{"formula": "the aqueous reaction HCl + SiF(OH)2(OSiH3) → SiH3(OH) + SiFCl(OH)2", "case": "undissociated molecules at 1 mol/L in pure water, no explicit solvent", "xc": "DLPNO-CCSD(T)/CBS//B3LYP-D4 plus ωB97M-V/SMD solvation", "remark": "checked against only a few measurements", "Gibbs energy of reaction at 25 °C [kJ/mol]": 23.3}
{"formula": "amorphous ternary oxide containing gallium and zinc in a mole ratio of 2 to 1", "case": "O atom (bonded to 2 Ga and 1 Zn; 2.49 Å from the defect) at an O vacancy holding two H (charge 0; as two H on metals; the missing O was bonded to 3 Ga; nearest metals Ga at 1.9 Å, Ga at 2.0 Å, Ga at 2.4 Å, Ga at 3.3 Å and Ga at 3.4 Å)", "xc": "LAK on r2SCAN geometries", "remark": "such values missed their lab check; a learned potential made the glass", "quadrupole coupling C_Q of ¹⁷O [MHz]": 5.34}
{"formula": "C2H6(ads) → 2 CH3(ads) on Ru(0001)", "xc": "RPBE//rev-vdW-DF2", "remark": "not checked against measurements", "reaction energy (each species adsorbed separately) [eV]": 0.09}
{"formula": "the gas-phase dissociative electron attachment e⁻ + GeMeI3 → GeMeI2 + I⁻", "xc": "B2GP-PLYP-D3(BJ)//ωB97X-D3(BJ)", "remark": "not checked against measurements", "thermochemical threshold energy at 0 K [eV]": -0.26}
{"formula": "Pbcn HfO2 (111) slab in vacuum (3 cation layers)", "case": "indexed on a 4.9 × 5.7 × 5.2 Å cell, bare", "xc": "HSE06 on r2SCAN+rVV10 geometries", "remark": "not checked against measurements; it may have no barrier to the lower form; only metastable", "surface energy (mean of both faces) [J/m2]": 1.34, "energy relative to the bulk monoclinic (P21/c) phase [meV per cation]": 736.9, "magnitude of the difference between its faces' vacuum levels [eV]": 0.00}
{"formula": "the aqueous oxidation of the Si-H bond of SiF3-H by H2O2", "case": "3 further explicit waters, etchant at 1 mol/L, multistep oxidation", "xc": "ωB97M-V/SMD//B3LYP-D4", "remark": "this method missed its lab check; no saddle was found, so a constrained structure stands in for it", "electronic energy of the first transition state relative to the separated reactants (Si-O forms and H transfer) [kJ/mol]": -18.2}
{"formula": "SiMe3Cl adsorbed on Si(100)-(2×1), with one F on each dimer atom", "case": "coverage 0.85 per nm², intact", "xc": "rev-vdW-DF2//r2SCAN+rVV10", "remark": "not checked against measurements", "adsorption energy (negative if bound) [eV]": -0.45}
{"formula": "attack by two HF(aq) on the SiN_x model cluster SiF3-NHSiH3 with rupture of the Si–N bond", "case": "3 further explicit waters, etchant at 1 mol/L, its parts already together, associative path", "xc": "ωB97M-V/SMD//B3LYP-D4", "remark": "this method missed its lab check; in ωB97M-V/SMD it lies below a neighboring minimum, so is no barrier from that side", "Gibbs energy of the second transition state relative to the separated reactants (H transfer, 25 °C) [kJ/mol]": 5.8}
{"formula": "substitutional O at the Ir site 0.8 Å below the Si-terminated IrSi(011) surface", "case": "axes b < a < c, O relaxes off the site", "xc": "rev-vdW-DF2", "remark": "this method missed its lab check on pure metals", "substitution energy (O taken from gaseous H2O minus H2, Ir returned to solid Ir) [eV]": 0.76, "segregation energy (from the like site 3.5 Å deep, negative if this site is favored) [eV]": -1.03}
{"formula": "Al + Xe system (two neutral atoms in free space)", "case": "lowest electronic state found, head-on collision, by centre-of-mass energy", "xc": "scalar-relativistic Hartree-Fock", "remark": "not checked against measurements", "distance of closest approach (at 1000 eV) [Å]": 0.555, "distance of closest approach (at 3000 eV) [Å]": 0.3704}
{"formula": "(101) surface of α-cristobalite SiO2 at a coverage of 4.9 NH2 nm⁻²", "case": "reaction N-H* + RuO4 → N-RuO3(OH)*, 1.63 nm² cell, gas at 10 Pa", "xc": "transition-state theory on r2SCAN+rVV10", "remark": "this method missed its lab check on sticking probabilities; the product can fall back, so it assumes a further step that takes 1 s; the slab has a lower form; the surface is metastable, as it has a lower form", "log10 of the net rate per site in s⁻¹, ignoring competing reactions (150 °C)": -17.6, "log10 of the net rate per site in s⁻¹, ignoring competing reactions (250 °C)": -16.7, "log10 of the net rate per site in s⁻¹, ignoring competing reactions (350 °C)": -16.1, "log10 of the net rate per site in s⁻¹, ignoring competing reactions (450 °C)": -15.6}
{"formula": "CoSi", "sg": "P2_13", "case": "interstitial carbon, another low site, C next to 3 Co and 3 Si, 1.77 Å from the nearest ideal Si site", "xc": "r2SCAN meta-GGA", "Bader charge of C [e]": -2.05, "Bader volume of C [Å³]": 9.6}
{"formula": "cubic SrTiO3", "sg": "Pm-3m", "case": "Si on O's site", "xc": "r2SCAN with HSE06 band edges + a hydrogenic model with r2SCAN's band mass", "remark": "the perfect host is probably unstable at 0 K; the host's gap is unsure", "transition level above valence band (+1/0) [eV]": 3.33, "transition level below conduction band (+1/0) [eV]": 0.00}
{"formula": "Sn7Ru3", "sg": "Im-3m", "case": "r2SCAN structure", "xc": "DFT (PBEsol)", "product ρλ of resistivity and mean free path (constant mean free path) [×10⁻¹⁶ Ω m²]": 25.4}
{"formula": "gas-phase reaction Ta(NMe2)5 + H2S → Ta(NMe2)4(SH) + HNMe2", "xc": "PBE0-D3(BJ)", "remark": "not checked against measurements", "reaction enthalpy at 298 K [kJ/mol]": -48.1, "reaction entropy at 298 K and 1 bar [J/(mol K)]": 32}
{"formula": "formation of Ta(CH3)2Cl2* and an adsorbed nitrogen atom from Ta(CH3)2NCl2* on nitrogen-terminated ε-TaN(10-11)", "xc": "harmonic transition-state theory on rev-vdW-DF2", "remark": "this method missed its lab check on barriers; a lower path, on which other bonds change too, may exist; the barrier may be too low, as DFT didn't follow the whole path", "log10 of the forward rate constant in s⁻¹ (200 °C)": -3.1, "log10 of the forward rate constant in s⁻¹ (300 °C)": -0.3, "log10 of the forward rate constant in s⁻¹ (400 °C)": 1.7, "log10 of the backward rate constant in s⁻¹ (300 °C, per site at unit coverages)": 3.4}
{"formula": "exchange reaction WOF4(g) + SiH2Cl2(g) → WOClF3(g) + SiH2ClF(g)", "xc": "transition-state theory with Eckart tunneling on PBE0-D3(BJ)//ωB97X-D3(BJ)", "remark": "not checked against measurements; part of the path wasn't followed, so the barrier may be higher", "log10 of the rate constant in cm³ molecule⁻¹ s⁻¹ (100 °C, high-pressure limit)": -22.4, "log10 of the rate constant in cm³ molecule⁻¹ s⁻¹ (200 °C, high-pressure limit)": -20.7, "log10 of the rate constant in cm³ molecule⁻¹ s⁻¹ (300 °C, high-pressure limit)": -19.6, "log10 of the rate constant in cm³ molecule⁻¹ s⁻¹ (400 °C, high-pressure limit)": -18.8}
{"formula": "one F atom replacing one O atom in amorphous In-Ga-Zn oxide (In:Ga:Zn atomic ratio 3:2:1)", "case": "at an O site originally bonded to Ga at 1.87 Å, Zn at 2.04 Å, Zn at 2.09 Å, In at 2.10 Å", "xc": "r2SCAN meta-GGA", "remark": "a learned potential made the glass; not checked against measurements; one site in one model; in a larger cell the conduction band may take its electrons", "transition level below conduction band (+1/-1) [eV]": -1.13}
{"formula": "gas-phase ion-pair formation e⁻ + BH(NEt2) → BH⁻ + NEt2⁺ (rearranged) + e⁻", "xc": "ωB97M-V//ωB97X-D3(BJ)", "remark": "not checked against measurements", "thermochemical threshold energy at 0 K [eV]": 9.47}
{"formula": "aqueous cleavage of the Si-H bond of Si-H on the dimer of a nine-atom cage cut from Si(100) and capped with H (a cluster model of silicon) by water", "case": "3 further explicit waters, in pure water, associative path", "xc": "r2SCAN-D4/SMD//B3LYP-D4", "remark": "this method missed its lab check", "Gibbs energy barrier at 25 °C (largest rise from the reactants or any minimum reached first) [kJ/mol]": 114.9, "log10 of the Eyring rate per bond in s⁻¹ (25 °C, in pure water)": -7.3}
{"formula": "gaseous WOCl4(OMe2)", "case": "name: tetrachloro(dimethyl ether)oxotungsten", "xc": "ωB97M-V//ωB97X-D3(BJ)", "Cl 3p share of the orbital emptied by vertical ionization [%]": 100, "root-mean-square radius of the orbital emptied by vertical ionization [Å]": 2.4}
{"formula": "the gas-phase dissociative electron attachment e⁻ + Si(O)MeF → SiOF⁻ + CH3", "xc": "r2SCAN-D4//ωB97X-D3(BJ)", "remark": "not checked against measurements", "thermochemical threshold energy at 0 K [eV]": 0.80}
{"formula": "perovskite SrTiO3 with 4 Ca for Sr in 8 formula units", "case": "one quasi-random cell, (001) film at -2% biaxial strain, space group P42mc", "xc": "DFT-LDA", "remark": "not checked against measurements; for one orientation of the dopants", "mean in-plane stress (positive if tensile) [GPa]": -4.5}
{"formula": "amorphous In-Ga-Zn oxide (In:Ga:Zn = 1:3:6)", "case": "Zn atom (bonded to 3 O and 1 H; to 4 O without the defect; 1.94 Å from the defect) at an O vacancy holding one H (charge +1; as H on metal; the missing O was bonded to 2 Ga and 2 Zn; nearest metals Ga at 1.9 Å, Zn at 2.1 Å, Zn at 2.5 Å, Ga at 3.0 Å and Zn at 3.1 Å)", "xc": "LAK on r2SCAN geometries", "remark": "such values missed their lab check; a learned potential made the glass", "quadrupole coupling C_Q of ⁶⁷Zn [MHz]": 35.8}